Calculated properties

| formula | functional | remark | reaction energy at infinite separation of the adsorbed species [eV] |
|---|---|---|---|
| the reaction Mo((CH3)3CN)2Cl2* → Mo((CH3)3CN)Cl2* + (CH3)3CN* on Mo(110) | r2SCAN+rVV10//rev-vdW-DF2 | this method puts whole depositions too far uphill; a bond is so stretched that an adsorbate may be little more than its pieces | -0.64 |